* ZnLuGaSe2STe in P1: optB88-vdW E_f -0.96 eV per atom
* rhombohedral CaPbS₂ in R3̄m: DFT-r2SCAN ρ 5.155 g cm⁻³, average nearest-neighbor distance ⟨dNN⟩ 2.897 Å, cell length a 4.120 Å, cell length c 20.47 Å, ⟨d⟩ from the Pb site to its 6 NNs 2.991 Å